DFT results

| Crystal | Symmetry | System | Theory | Remark | Result |
|---|---|---|---|---|---|
| SrLa2Se4 | I-42d | As on Se's site | the study of a defect (r²SCAN, along one configuration coordinate) | - | room-temperature width of the acceptor's emission band 0.40 eV; defect's Huang-Rhys factor 30.2 |
| Na4Zn3Se5 | Pnma, no. 62 | As_Se | r2SCAN | - | room-temperature width of the acceptor's emission band 0.41 eV |
| (CH4)8(CS2) | C2, no. 5 | B_C | the study of a defect (r²SCAN+rVV10, along one configuration coordinate) | - | room-temperature width of the acceptor's emission band 0.11 eV |
| FeSi15H14 | P3, no. 143 | Mn_Fe | the study of a defect (r²SCAN+rVV10, along one configuration coordinate) | relaxed again to a c axis 6% shorter than its try's | room-temperature width of the acceptor's emission band 0.40 eV; defect's Huang-Rhys factor 3.4 |
| LiCd2Zn2AlS6 | P1 | P on S's site | the study of a defect (r²SCAN+rVV10, along one configuration coordinate) | - | room-temperature width of the acceptor's emission band 0.35 eV; defect's Huang-Rhys factor 11.8 |
| KScSe2 | R-3m, no. 166 | As_Se | the study of a defect (r²SCAN, along one configuration coordinate) | - | room-temperature width of the acceptor's emission band 0.38 eV; defect's Huang-Rhys factor 17.8 |
| Zn4AlAsS4 | I-4, no. 82 | P_S | the study of a defect (r²SCAN, along one configuration coordinate) | - | room-temperature width of the acceptor's emission band 0.27 eV; defect's Huang-Rhys factor 8.7 |
| LiMgN | Pnma | C on N's site | the study of a defect (r²SCAN, along one configuration coordinate) | - | room-temperature width of the acceptor's emission band 0.51 eV; defect's Huang-Rhys factor 8.7 |
| LiCuAl2Se2S2 | C2, no. 5 | As_Se | the study of a defect (r²SCAN, along one configuration coordinate) | - | room-temperature width of the acceptor's emission band 0.34 eV; defect's Huang-Rhys factor 8.7 |
| ZnP2I | P2_1/c, no. 14 | Si_P | the study of a defect (r²SCAN+rVV10, along one configuration coordinate) | - | room-temperature width of the acceptor's emission band 0.39 eV; defect's Huang-Rhys factor 40.8 |
| AgGaAl2S5 | P2_1, no. 4 | P_S | the study of a defect (r²SCAN, along one configuration coordinate) | - | room-temperature width of the acceptor's emission band 0.32 eV; defect's Huang-Rhys factor 8.4 |
| ordered Mg0.5Zn0.5BeSe2 | Pc, no. 7 | Li_Be | the study of a defect (r²SCAN+rVV10, along one configuration coordinate) | - | room-temperature width of the acceptor's emission band 0.35 eV; defect's Huang-Rhys factor 9.1 |